Ti3PdNi2 [P4/mmm] | PBEsol | cell volume per atom 14 Å³/atom
ordered Ta0.5Nb0.5Ni [Imma] | LDA | mean density of states in a window of roughly ±0.4 eV centred on EF 0.650 states/eV per atom
Sc2HfNiCu2Al3 [Amm2], (010) surface plane, slab thickness = 6.0 Å | r²SCAN+rVV10 | specific surface energy 2.1 J/m2
Rb2NiCl5 [I4mm], Br substituting for Cl (site 2 of 2), 1 in 20 | EV93 | total spin moment ms of the cell 4.008 μB | highest spin moment of any atom 0.734 μB
AsSe2 [C2/m] | PBEsol+D3 (remark: doubtful: it includes the strain energy of another functional's geometry) | E_form 0.0 eV atom⁻¹
HfTiCu [P4/nmm], (001) surface plane, slab thickness = 10.6 Å | r2SCAN | mean density of states in a window of roughly ±0.2 eV centred on EF 1.260 states/eV per atom
V3B4 [Immm], (010) surface, 4.5 Å film | HISS | workfunction 4.6 eV
SrMg2Zn2In2 [R-3m] | r²SCAN+D3(BJ)+SOC (remark: doubtful: it includes the strain energy of another functional's geometry) | E_form -0.3 eV atom⁻¹
AuAgIn, (001)-oriented slab, film thickness ~9 Å | r2SCAN | workfunction 4.5 eV
Sn3TeSe8, I substituting for Se (I_Se) (next to 3 Sn) in a sheet, substitution level 1/24 | r2SCAN | workfunction 5.1 eV
LaIrPdGa2 [P4/nmm], neutral Pd vacancy defect (Vac_Pd), 30-site supercell, all Δμ = 0 relative to the elemental phases | AM05 (remark: doubtful: it includes the strain energy of another functional's geometry) | defect formation energy 1.6 eV
Sc4SbTe3 [Cmmm], neutral Sb vacancy, 32-atom cell | r2SCAN | mean density of states in a window of roughly ±0.4 eV centred on EF 0.625 states/eV per atom